{"formula": "GaAlN2", "sg": "P3m1", "case": "at 0.5 GPa", "xc": "B3LYP", "computed minimum direct band gap [eV]": 4.402}
{"formula": "MnFe2Pd4Pt5", "sg": "Pmm2", "case": "under uniaxial strain of +2% in the [010] direction", "xc": "DFT (r2SCAN)", "N(E) within ~0.4 eV of EF [states/eV per atom]": 0.662, "spin polarisation near the Fermi level [%]": -20.41, "largest local spin magnetic moment μ_spin [μB]": 4.034}
{"formula": "Ba2Ag2PBi", "sg": "P-6m2", "xc": "DFT-PBEsol", "unit-cell parameter a [angstrom]": 4.708, "unit cell dimension c [angstrom]": 8.955, "D_calc [g/cm^3]": 7.055, "average nearest-neighbor distance [angstrom]": 2.955, "shortest center-to-vertex distance in the Ba coordination polyhedron [angstrom]": 3.429, "distance from barium to the furthest atom in its first coordination sphere [angstrom]": 3.618}
{"formula": "Mg4Ag3Au", "sg": "Im-3m", "case": "-1.5% biaxial strain parallel to (001)", "xc": "DFT (r2SCAN)", "remark": "doubtful: the k-mesh, or the interpolation on it, may be too coarse", "volume per atom [Å³ per atom]": 17.7}
{"formula": "SiGe", "sg": "Cm", "xc": "Tersoff (force field)", "volume per atom [Å³ per atom]": 21.3}
{"formula": "Ru3Ni", "sg": "P-6m2", "case": "+1% biaxial strain parallel to (0001)", "xc": "PET-OMat-S (machine-learned potential)", "remark": "without LO-TO splitting", "highest phonon wavenumber at q = 0 (without LO–TO splitting) [1/cm]": 271}
{"formula": "Ti4FeIr2Ni", "sg": "R-3m", "xc": "DFT-PBE", "magnetic moment [μB/atom]": 0.07}
{"formula": "tetragonal tungsten silicide", "xc": "DFT (LDA)", "min. optical phonon freq. at Γ (imag. as negative) [1/cm]": 263.6}
{"formula": "CdS5", "sg": "Pmn21", "xc": "PBE+D4", "enthalpy of formation [eV per atom]": -0.10}
{"formula": "Si4C3Ge", "sg": "P63mc", "case": "under uniaxial strain of -4.5% in the [0001] direction", "xc": "DFT-PBEsol", "energy difference ΔE with respect to the unstrained lattice [meV/atom]": 33.47, "σ (uniaxial, tension positive) [GPa]": -18.81}
{"formula": "In3GaSe2S2", "sg": "P3m1", "case": "-1.5% biaxial strain parallel to (0001)", "xc": "DFT (LDA)", "computed minimum direct band gap [eV]": 0.707}
{"formula": "TaNb2N3", "sg": "C2/m", "xc": "revPBE", "volume per atom [Å³ per atom]": 11.0}
{"formula": "CsLuTi2O6", "sg": "P4/mmm", "case": "on the lattice of CsNdTi2O6", "xc": "DFT-PBE", "average nearest-neighbor distance [angstrom]": 2.125, "average distance from the Lu site to its 12 nearest neighbors [angstrom]": 2.658}
{"formula": "hafnium orthosilicate", "sg": "P2", "case": "under uniaxial strain of -2.25% in the [010] direction", "xc": "HSE06@PBE", "computed VBM–CBM gap [eV]": 6.33, "lab value": "unstrained HfSiO4 (amorphous): band gap = 6.0 eV"}
{"formula": "WMoS3Te", "sg": "P3m1", "xc": "optB88-vdW", "computed minimum direct band gap [eV]": 1.320}
{"formula": "NbMo", "sg": "Pm-3m", "xc": "DFT-PBE", "volume per atom [Å³ per atom]": 16.8}